ferroelectric orthorhombic hafnium oxide, pair made of scandium on the hafnium site and silicon on the hafnium site, charge 0, spin 1/2, about C1 symmetry, nucleus: Sc with 7 O at 2.03 to 2.57 Å, part of the defect, 2.57 Å from the atom with the most spin | r2SCAN on HSE06 geometries (remark: transition-metal guests' couplings missed their lab check; a lower, rearranged state exists; the electron may be partly the host's own) | ⁴⁵Sc isotropic hfc constant -1.33 MHz | axial ⁴⁵Sc HFC parameter b (A∥ = A_iso + 2b) 0.90 MHz